Computed values

When Ti2Cr2AlC3 (P63/mmc) is calculated with PBEsol, the largest atomic moment is 0.57 μB, the magnetisation is 0.00 T, the size of the spin polarisation at Fermi level is 0.00 % and the lead of parallel spins over the best other order is -11 meV per magnetic atom.